Calculated properties

PBEsol ΔSCF on r²SCAN+rVV10 geometries run on bare Mo(110), surface Mo atom (bonded to 10 Mo, and to F and S of the adsorbate; level with the adsorbate-free surface's top heavy atom; one of 3 alike) beside reacted SF4 (split into S (on Mo) and 4 × F (on Mo)), coverage 0.89 per nm² (remark: its lab check passed, but had no case like this; other products may be lower) finished: core-level Mo 3d5/2 binding energy (from the Fermi level, calibrated to one measured line) = 227.91 eV, core-level Mo 3d5/2 binding-energy shift (relative to the substrate's own line) = 0.02 eV
HSE06 run on cubic GaP, Zn–Zn defect pair (Zn_Ga–Zn_Ga), charge -1, spin 1/2, about C2v symmetry, nucleus: Ga with 4 P at 2.32 to 2.37 Å, 2.32 Å from the atom with the most spin, mean of 2 alike (remark: probably depends on the cell's size; the isotropic part lacks core polarization) finished: isotropic ⁶⁹Ga hyperfine coupling a = -38.7 MHz, axial ⁶⁹Ga hyperfine coupling b (A∥ = a + 2b) = -0.85 MHz
harmonic transition-state theory on optB88-vdW//rev-vdW-DF2 run on surface reaction CNH* → CN* + H* over θ-CuAl2(101) (Al/Cu termination) (remark: the same calculation in rev-vdW-DF2 missed its lab check on barriers; a much lower path may exist) finished: log10 of the forward rate constant in s⁻¹ (200 °C) = 3.1, log10 of the forward rate constant in s⁻¹ (300 °C) = 5.2, log10 of the forward rate constant in s⁻¹ (400 °C) = 6.6, log10 of the backward rate constant in s⁻¹ (300 °C, per site at unit coverages) = 2.9
HSE06 run on HfZrO4 (hafnium zirconium oxide) (space group Pc), H–Ga defect pair (H_i–Ga_Hf), polar orthorhombic phase, Hf and Zr in alternate (001) planes, charge +1, spin 1/2, about C1 symmetry, nucleus: Zr with 7 O at 2.04 to 2.28 Å, 2.14 Å from the atom with the most spin (remark: a lower, rearranged state exists) finished: net spin on the atom (in its Voronoi cell) = -0.008 electrons, net s spin on the atom (in its PAW sphere) = -0.002 electrons, net d spin on the atom (in its PAW sphere) = -0.006 electrons
ωB97X-D3(BJ) run on transition state for gas-phase ligand exchange between WOF4 and SiH2I2 to give WOF3I and SiH2FI, singlet-state reaction finished: magnitude of the imaginary frequency = 132 cm-1, total Hirshfeld charge on the first reactant's atoms = -0.10 e
rev-vdW-DF2 run on Rh(cod)Cp adsorbed on Rh(100), cod: 1,5-cyclooctadiene finished: shortest bond from adsorbate C to surface Rh = 2.16 Å, longest Rh-C bond length within the adsorbate = 2.49 Å, longest C-C bond length within the adsorbate = 1.54 Å
HISS run on H at an interstitial site in amorphous Sn-Zn oxide (Sn:Zn = 1:2 at. ratio), S5 (154-atom structural model) (remark: a learned potential made the glass; the activation energy is too high, to judge by measurements on In-Ga-Zn oxides) finished: long-range migration barrier from the deepest site (charge +1) = 1.27 eV
DD-PBE0 on HSE06 geometries run on m-HfO2, Y–Sc defect pair (Y_Hf–Sc_Hf), charge -1, spin 1/2, about C1 symmetry, nucleus: O with 2 Hf at 2.02 to 2.04 Å and 1 Y at 2.29 Å, 2.7 Å from the atom with the most spin (remark: this charge is never the stable one) finished: isotropic ¹⁷O hyperfine coupling a = -8.83 MHz, axial ¹⁷O hyperfine coupling b (A∥ = a + 2b) = -10.7 MHz, quadrupole coupling eQVzz/h of ¹⁷O = 1.82 MHz, net spin on the atom (in its Voronoi cell) = 0.063 electrons